First-principles data

With DFT (PBE), we obtain for L10 FeNi (remark: doubtful: it includes the strain energy of another functional's geometry) a total energy with respect to the CsCl structure type of -149.2 meV/atom. With DFT (PBEsol), we obtain for TlBi [R-3m] (remark: doubtful) a total energy with respect to the CsCl structure type of -44.86 meV/atom. Calculations on B19 TiPt [Pmma] with EAM (force field) yield a total energy with respect to the CsCl structure type of -16.13 meV/atom. With DFT (PBE), we obtain for intermetallic CoFe [R3̄m, no. 166] (remark: doubtful: it includes the strain energy of another functional's geometry) a total energy with respect to the CsCl structure type of 131.8 meV/atom. Calculations on L10 iron platinum with revPBE (remark: doubtful: it includes the strain energy of another functional's geometry) yield a total energy with respect to the CsCl structure type of -163.7 meV/atom. With DFT (PBE), we obtain for intermetallic TiZn [P6̄m2, no. 187] (remark: doubtful: it includes the strain energy of another functional's geometry) a total energy with respect to the CsCl structure type of 176.1 meV/atom. Calculations on TlI [Fm-3m] with r2SCAN meta-GGA (remark: doubtful: it includes the strain energy of another functional's geometry) yield a total energy with respect to the CsCl structure type of -20.65 meV/atom. With PET-OMat-S (machine-learned potential), we obtain for intermetallic YHg [Fm3̄m, no. 225] a total energy with respect to the CsCl structure type of 249.9 meV/atom.